At the r2SCAN level, Ca2Cu3Ga6 (space group P-62m, no. 189) shows a formation enthalpy of -0.35 eV atom⁻¹.
According to r2SCAN, YNiGe3 (space group I4mm, no. 107) has a formation enthalpy of -0.50 eV atom⁻¹.
At the r2SCAN level, Y6P2NS3 (space group C2/m, no. 12) shows a formation enthalpy of -2.08 eV atom⁻¹.
According to r2SCAN, Na3SmTm2O6 (space group C2/m, no. 12) has a formation enthalpy of -3.06 eV atom⁻¹.
At the r2SCAN level, LuNiGe (space group Pnma) shows a formation enthalpy of -0.83 eV atom⁻¹.
According to r2SCAN, M'-holmium tantalate has a formation enthalpy of -3.59 eV atom⁻¹.
According to r²SCAN+rVV10, C13H9NO4 (space group P-1, no. 2) has a formation enthalpy of -0.13 eV atom⁻¹.
At the r2SCAN level, ZrTiMn11 (space group Cm, no. 8) shows a formation enthalpy of 0.01 eV atom⁻¹.
At the r2SCAN level, Ta7Mn6 (space group R-3m, no. 166) shows a formation enthalpy of -0.07 eV atom⁻¹.
At the r2SCAN level, VRhGa (space group P63/mmc) shows a formation enthalpy of -0.55 eV atom⁻¹.
According to r²SCAN+rVV10, C28H20Fe2N4O20Sr (space group P-1, no. 2) has a formation enthalpy of -0.67 eV atom⁻¹.
According to r2SCAN, Y2IrAg (space group P4/mmm, no. 123) has a formation enthalpy of -0.62 eV atom⁻¹.